First-principles data

## trigonal Cd2SeS (No. 156), native Se interstitial, at the allowed chemical potentials that minimize its formation energy
r2SCAN+rVV10 with HSE06 band edges results
defect formation energy E^f for a mid-gap Fermi level: 1.53 eV

## (111)-oriented orthorhombic lanthanum yttrium oxide LaY7O12 surface (No. 24), outermost layer 2 O, subsurface 4 O, 2 O and 4 O and, on the other side, outermost layer 3 O, subsurface 3 O and 3 O
r²SCAN results
surface energy γ̄ (mean of top and bottom surfaces): 1.00 J/m2
position of filled surface states above the valence band edge: 0.49 eV
bulk CBM minus lowest unoccupied surface-state energy: 0.45 eV
isotropic part of the mean tensile surface stress: 0.8 N/m

## monoclinic magnesium molybdate (MgMoO4) (No. 15)
r2SCAN+rVV10 results
dNN(Mo–O): 1.74 Å
dNN(Mg–O): 2.04 Å

## monoclinic barium platinum phosphide Ba6PtP (No. 12)
r2SCAN+rVV10 results
energy of exfoliation: 38.0 meV/Å^2
E_exfoliation: 283 meV atom⁻¹
monolayer DOS at EF: 1.62 per eV per atom
Φ_monolayer: 2.43 eV
layer thickness z_max − z_min from atomic coordinates: 4.11 Å

## orthorhombic CuBSe2 (No. 33), Br incorporated on the Se sublattice, 4a (0.06, 0.6, 0.66)
r2SCAN with HSE06 band edges results
number of unpaired electrons in the +1 charge state: 0.00
number of unpaired electrons in the 0 charge state: 1
number of unpaired electrons in the -1 charge state: 0.00

## (001)-oriented orthorhombic Ba-Sn compound BaSn surface (No. 63), outermost layer BaSn, subsurface BaSn
r²SCAN results
electron work function: 2.96 eV

## α-alumina, Cl incorporated on the O sublattice next to H at an interstitial site
HSE06 results
Eb (positive if bound) for (Cl_O-H_i)^{+2} from Cl_O^{+1} + H_i^{+1}: 0.29 eV
Eb (positive if bound) for (Cl_O-H_i)^{0} from Cl_O^{+1} + H_i^{-1}: 0.85 eV

## triclinic MgMoO4·H2O (No. 2), self-trapped electron polaron
r²SCAN results
trapping energy: 1.00 eV
level position below the CBM: 2.17 eV
lattice distortion energy: 1.17 eV
migration barrier: 0.39 eV

## triclinic C10H6N2O4 (No. 2)
r2SCAN+rVV10 with HSE06 band edges results
remark: Its two limits cross in one growth, so at every Fermi level some native defect's formation energy is below zero, and by these energies the crystal would disorder or decompose in that growth
p-type Fermi-level pinning energy relative to the valence band maximum: 1.65 eV
EC − EF at the n-type dopability limit: 2.70 eV

## triclinic strontium bismuth vanadium oxide Sr2BiV3O11 (No. 2), N incorporated on the O sublattice, Wyckoff position 2i (0.47, 0.66, 0.41), at the chemical potential limit that most favours the defect
r2SCAN with HSE06 band edges results
defect formation energy E^f for a mid-gap Fermi level: 2.76 eV

## rhombohedral tribarium tungstate (Ba3WO6) (No. 148), (21-34)-oriented surface, outermost layer Ba, subsurface Ba2O6
r²SCAN results
position of filled surface states above the valence band edge: 0.21 eV
mean of the two principal surface stresses (tension positive): 0.1 N/m

## orthorhombic GdRu2SiC (No. 63)
r²SCAN results
theoretical electronic band gap: 0.00 eV

## rhombohedral barium lutetium oxide Ba3Lu4O9 (No. 155), Zr incorporated on the Lu sublattice, 6c (0, 0, 0.28)
r2SCAN with HSE06 band edges results
remark: The perfect crystal gains by a distortion that a defect or a carrier set off in another calculation, so it is probably unstable at 0 K, and these numbers are for the undistorted form
FWHM at room temperature of the luminescence from hole capture by a centre of charge 0: 0.47 eV

## (100)-oriented tetragonal Li-La-Bi compound LiLaBi2 surface (No. 129), outermost layer LiLaBi2, subsurface LiLaBi2
r2SCAN+rVV10 results
surface energy γ: 1.06 J/m2

## monoclinic Sr2Si2Se5 (No. 14), Sb incorporated on the Se sublattice, site multiplicity 4, Wyckoff letter e, coordinates 0.09 0.08 0.94
r2SCAN+rVV10 with HSE06 band edges results
transition level ε(+1/0) measured from the VBM: 1.06 eV
transition level ε(+1/0) measured down from the CBM: 1.79 eV
transition level ε(0/−1) measured from the VBM: 1.29 eV
transition level ε(0/−1) measured down from the CBM: 1.56 eV

## SbOF3 (P-1), F vacancy, site 2i at 0.4 0.13 0.27
DD-RSH-CAM results
transition level ε(+1/0) measured from the VBM: 5.38 eV
transition level ε(+1/0) measured down from the CBM: 3.13 eV
transition level ε(0/−1) measured from the VBM: 5.43 eV
transition level ε(0/−1) measured down from the CBM: 3.07 eV

## (10-10)-oriented rhombohedral chromium titanium sulfide CrTi3S6 surface (No. 148), outermost layer CrTi3S6, subsurface CrTi3S6
r²SCAN results
electron work function: 4.97 eV

## orthorhombic hafnium oxide (HfO2) (No. 29), La incorporated on the Hf sublattice next to Sr incorporated on the Hf sublattice
r²SCAN results
metastable transition level ε(−1/−2) measured from the VBM: 0.56 eV

## (001)-oriented tetragonal silver mercury aluminum telluride AgHg2AlTe4 surface (No. 121), outermost layer a half-occupied layer of Hg, subsurface 2 Te, from the bulk band edges
r2SCAN+rVV10 results
ionisation energy: 5.06 eV

## Hf2VTe6 (C2/m)
r2SCAN+rVV10 results
energy of exfoliation: 18.7 meV/Å^2
E_exfoliation: 81 meV atom⁻¹
E_exf (lower-energy stacking): 21.0 meV/Å^2
monolayer DOS at EF: 0.31 per eV per atom
Φ_monolayer: 5.31 eV

## (001)-oriented tetragonal samarium manganese silicide SmMnSi surface (No. 129), outermost layer Sm, subsurface Si
r²SCAN results
mean of the two principal surface stresses (tension positive): 1.4 N/m

## (01-11)-oriented trigonal iron scandium fluoride Fe2ScF9 surface (No. 164), outermost layer a half-occupied layer of F, subsurface Fe2ScF6, from the bulk band edges
r2SCAN+U results
ionisation energy: 10.92 eV

## tetragonal zinc beryllium sulfide Zn3BeS4 (No. 121), N incorporated on the S sublattice, at the allowed chemical potentials that minimize its formation energy
r2SCAN with HSE06 band edges results
remark: further charges may be stable
E_form at the VBM (q = +1): 2.75 eV
E_form at the VBM (q = -1): 3.76 eV

## Cu2Al2TeSe3 (C2), (110) surface, ending in Te over Al, from the bulk band edges
HSE06 results
electron affinity: 3.69 eV